CdHgZn₂S₄ (space group P3m1), +3% (0001) biaxial strain, out-of-plane dimension fixed by PBEsol+D3(BJ) => CBM effective mass 0.11 m_0
Fe₂PtNi (space group Pmmm), +3% (001) biaxial strain, out-of-plane dimension fixed by DFT (LDA) => computed band gap 0.0 eV